Within rev-vdW-DF2//r2SCAN+rVV10, the reaction O-H* + Hf(NMe2)4 → O-Hf(NMe2)3* + HNMe2 (Hf(NMe2)4 = tetrakis(dimethylamido)hafnium) at a full inhibitor layer of 1-hexyne (bound by BuCCH + OH* → C6H9* + H2O; 5.0 per nm²), less one molecule per cell, on a-HfO2 (6.7 OH/nm²) (1.19 nm² cell) (remark: not checked against measurements; a surface atom is drawn up, over an unknown barrier; an unconfirmed saddle; one patch of a glass that a learned potential made) is found to have a transition-state energy referenced to the reactants at infinite separation of 1.05 eV, a barrier height measured from the adsorbed state of 1.74 eV and an E_TS(inhibited) − E_TS(uninhibited), each at its best site of 2.72 eV.

Within r2SCAN+rVV10, the reaction [C4H9S]* + HfCpCl3 → Cl* + [C4H9S]Hf(C5H5)Cl2 (HfCpCl3 = trichloro(cyclopentadienyl)hafnium) at a full inhibitor layer of butanethiol (bound by BuSH → C4H9S* + ½ H2; 6.1 per nm²), less one molecule per cell, on clean W(110) surface (1.48 nm² cell) (remark: not checked against measurements; from a constrained structure, not a true saddle; the reference layer relaxed to a lower form) is found to have a transition-state energy referenced to the reactants at infinite separation of 1.10 eV and a barrier height measured from the adsorbed state of 1.65 eV.

The reaction [C3H5O]* + HfCl4 → Cl* + [C3H5O]HfCl3* at a full inhibitor layer of acetone (bound by acetone → C3H5O* + ½ H2; 4.4 per nm²) on clean Ru(0001) surface (1.57 nm² cell) was studied in optB88-vdW//r2SCAN+rVV10 (remark: not checked against measurements; from a constrained structure, not a true saddle; the top may be a constrained point on the way into the layer), where its transition-state energy referenced to the reactants at infinite separation equals -0.40 eV.

Within r2SCAN+rVV10, the reaction CCTBA → Co2(CO)6* + C6H10* (CCTBA = dicobalt hexacarbonyl tert-butylacetylene) at a full inhibitor layer of aniline (bound by aniline → C6H6N* + ½ H2; 4.5 per nm²) on clean (100) surface of TiN (1.78 nm² cell) (remark: not checked against measurements; a surface atom is drawn up, over an unknown barrier; from a constrained structure, not a true saddle; its electronic state is in doubt; the inhibitors move aside, over an unknown barrier) is found to have a transition-state energy referenced to the reactants at infinite separation of 4.98 eV and a barrier height measured from the adsorbed state of 5.60 eV.